Q: What does DD-PBE0 on HSE06 geometries give for the Zn_Al–Va_N center in wurtzite AlN [P6₃mc] (charge +1, spin 1/2, about Cs symmetry, nucleus: Al with 4 N at 1.87 to 1.92 Å, 2.99 Å from the atom with the most spin, mean of 2 alike) (remark: the sign means little, as η is near 1)?
A: The e²qQ/h of ²⁷Al is -3.17 MHz.

Q: What does r2SCAN on HSE06 geometries give for the Ca_Al–F_O center in α-Al₂O₃ [R3̄c] (charge +1, spin 1/2, about C1 symmetry, nucleus: Al with 6 O at 1.80 to 2.03 Å, 2.0 Å from the atom with the most spin)?
A: The e²qQ/h of ²⁷Al is 4.87 MHz and the N↑ − N↓ in the atom's Voronoi cell is -0.006 electrons.